Computed values

Within r²SCAN+D3(BJ), substitutional scandium on the titanium site (site 2 of 2) in trigonal Hf2Ti2SSe7 in #156 (12.5% Sc doping) (remark: doubtful: the average over energy may be far from the value at the Fermi level itself, and can even change the other way) is found to have a N(E) within ~0.4 eV of EF of 0.150 states/eV per atom.
The (1 0 0) surface of tetragonal Li2ZnSiS4 in #82 (11.1 Å thick) was studied in DFT-PBEsol, where its VBM depth below vacuum equals 6.36 eV.
Within rVV10, substitutional antimony on the sulfur site (site 3 of 5) in trigonal Sn4PtS10 in #164 (1 of 30 replaced) is found to have a substitutional energy of 2.00 eV.
Within DFT (r2SCAN), a neutral Sb vacancy in RbAlSbH in R3m (32-atom cell, from the pure elements) (remark: doubtful) is found to have a defect formation enthalpy ΔHf of 3.56 eV.
A neutral titanium vacancy in tetragonal Ti2W2N3 in #139 (35-atom host supercell) was studied in DFT (r2SCAN), where its N(E) within ~0.4 eV of EF equals 0.374 states/eV per atom.
tetragonal Tl4CdHgSi2Te8 in #111 was studied in PET-OMat-S (machine-learned potential), where its formation energy per atom equals -0.26 eV atom⁻¹.
Substitutional potassium on the strontium site in hexagonal SrZn5 in #191 (1 of 6 replaced) was studied in hybrid DFT (HSE06), where its N(E) within ~0.4 eV of EF equals 0.339 states/eV per atom.
The (10-10) surface of hexagonal Hf6GaSb2 in #189 (13.0 Å thick) was studied in DFT (r2SCAN), where its electron work function equals 3.85 eV.